First-principles data

| Formula | Space group | Theory | Result |
|---|---|---|---|
| Ba2MnCl6 | Fm-3m, cubic | r2SCAN+U | maximum magnetic moment on an individual atom 4.41 μ_B; spontaneous magnetization 0.00 T; energy advantage of parallel spin alignment over the best alternative arrangement -2 meV per magnetic atom |
| Rb2AgRhCl6 | Fm-3m | HSEsol | magnetization M 0.00 μB/atom |
| TiVRh | I4mm | r²SCAN | volume per atom 14.5 Å³ per atom |
| LaMnSiH | P4/nmm, tetragonal | r²SCAN | density ρ 5.36 g cm⁻³; decomposition energy (negative if stable) -36 meV per atom; atomization energy per atom 4.25 eV per atom; density of states at the Fermi level 0.02 per eV per atom |
| CsLi2CuS2 | I4/mmm, tetragonal | r2SCAN+rVV10 | formation energy -1.15 eV per atom |
| U7B2C7 | Cmmm, orthorhombic | r²SCAN | density ρ 12.92 g cm⁻³; decomposition energy (negative if stable) 36 meV per atom; atomization energy per atom 6.82 eV per atom; density of states at the Fermi level 0.89 per eV per atom |
| Cd2SnSe4 | Imma, orthorhombic | HSE | calculated energy gap 0.26 eV |
| Li2PtAl | Fm-3m | r²SCAN | magnetization M 0.00 μB/atom |
| Rb2MnO3 | C2/c, monoclinic | PBE+U | maximum magnetic moment on an individual atom 2.77 μ_B; spontaneous magnetization 0.00 T; energy advantage of parallel spin alignment over the best alternative arrangement -34 meV per magnetic atom |
| yttrium nickel borocarbide | I4/mmm, tetragonal | r²SCAN | −ΔE for reaction with Mg(s) 0.02 eV per atom |
| Rb2LiYF6 | Fm-3m | r²SCAN | volume per atom 15.5 Å³ per atom |
| FeZrF6 | Immm, orthorhombic | HSE | decrease in HSE06 E_g on switching to the FM configuration 0.24 eV; HSE06 electronic gap with all magnetic moments aligned parallel 3.53 eV |